| formula | symmetry | case | functional | IP [eV] |
|---|---|---|---|---|
| Fr2ScInCl6 | Fm-3m | (110) surface, 7.7 Å film | DFT (PBEsol) | 6.21 |